1. triclinic C20H20S2 (space group P-1), 0.5 GPa: r2SCAN+D3(BJ) conduction-band effective mass 2.47 m_0